Simulation summary

LDA run on InGaAs2 (space group Aem2, #39) finished: ΔE relative to the Pmn21 configuration = -3.126 meV per atom
PET-MAD-S 1.6 (machine-learned potential) run on Sn2SSe (space group P21/c, #14) (remark: doubtful: it relaxed to a cell whose proportions differ from the given one's by over 8%) finished: ΔE relative to the Pmn21 configuration = -1.135 meV per atom
PBEsol run on GeSiO4 (space group P21/c) finished: ΔE relative to the Pmn21 configuration = -7.831 meV per atom
PBE run on GaAlAs2 (space group Pmc21, #26) finished: ΔE relative to the Pmn21 configuration = 0.666 meV per atom